compound, space group, method, result, measured
LuMgF₅, "C2/c, monoclinic", "r2SCAN, of the electrons alone, at long wavelengths", refractive index 1.440; birefringence 0.014, -
LiThCuP₂, "P3m1, trigonal", "r2SCAN, of the electrons alone, at long wavelengths", refractive index 3.732; birefringence 0.090, -
BeBC3N3, R3m, "r2SCAN, of the electrons alone, at long wavelengths", refractive index 1.733; birefringence 0.235, -
PbLuInS4, Pnma, "r2SCAN, of the electrons alone, at long wavelengths", refractive index 2.857; birefringence 0.024, -
Sr₄As₂O, "I4/mmm, tetragonal", "PBEsol, of the electrons alone, at long wavelengths", refractive index 2.841; birefringence 0.146, -
Rb₂Ti₃O₇, "C2/m, monoclinic", "r2SCAN, of the electrons alone, at long wavelengths", refractive index 2.019; birefringence 0.134, -
FeSeS, "Pmn2₁, orthorhombic", "r2SCAN, of the electrons alone", refractive index 4.112; birefringence 0.472, -
GeB₂O₅, "P3₂21, trigonal", "r2SCAN, of the electrons alone, at long wavelengths", refractive index 1.604; birefringence 0.003, -
NaLi₂(BF₄)₃, "Cmcm, orthorhombic", "r2SCAN, of the electrons alone, at long wavelengths", refractive index 1.334; birefringence 0.002, -
TiO₂, "Cmmm, orthorhombic", "r2SCAN, of the electrons alone, at long wavelengths", refractive index 2.566; birefringence 0.292, "TiO2 (phase not stated): refractive index = 2.586; TiO2 (rutile, P42/mnm): size of the birefringence = 0.279 (single crystal, at 650 nm)"
Li2LaSiN3, C2/m, "r2SCAN, of the electrons alone, at long wavelengths", refractive index 2.229; birefringence 0.355, -
K₂Zr₃OF₁₂, "R-3m, rhombohedral", "r2SCAN, of the electrons alone, at long wavelengths", refractive index 1.578; birefringence 0.030, -
LuZrO₃F, "P2₁, monoclinic", "r2SCAN, of the electrons alone, at long wavelengths", refractive index 2.009; birefringence 0.132, -
Cs3Pb2F7, Pc, "r2SCAN, of the electrons alone, at long wavelengths", refractive index 1.615; birefringence 0.021, -
RbNaMo₃O₁₀, "Pnma, orthorhombic", "r2SCAN, of the electrons alone, at long wavelengths", refractive index 1.875; birefringence 0.266, -
Li₂Pb₂Te₃, "R-3m, rhombohedral", "r2SCAN, of the electrons alone, at long wavelengths", refractive index 3.395; birefringence 0.405, -
Cd(IO₃)₂, "P2₁, monoclinic", "PBEsol, of the electrons alone, at long wavelengths", refractive index 2.090; birefringence 0.227, -
AgMgCl₃, "Cmcm, orthorhombic", "r2SCAN, of the electrons alone", refractive index 1.863; birefringence 0.022, -
LaGaSe₂, "R-3m, rhombohedral", "r2SCAN, of the electrons alone, at long wavelengths", refractive index 2.824; birefringence 0.003, -
LiBO₂, "I-42d, tetragonal", "r2SCAN, of the electrons alone, at long wavelengths", refractive index 1.677; birefringence 0.019, -
K3Y(BO3)2, Pnnm, "r2SCAN, of the electrons alone, at long wavelengths", refractive index 1.643; birefringence 0.077, -
Li₆CaBr₈, "Fm-3m, cubic", "r2SCAN, of the electrons alone, at long wavelengths", refractive index 1.780; birefringence 0.000, -
Na₂CuAlP₂, "Ibam, orthorhombic", "r2SCAN, of the electrons alone", refractive index 2.778, -
ScOF, "Imma, orthorhombic", "r2SCAN, of the electrons alone, at long wavelengths", refractive index 1.744; birefringence 0.367, -